CsTlTaSI₅ in Imm2 was studied in HSE06, where its Tl–neighbour distance averaged over the 12 closest atoms equals 4.154 angstrom.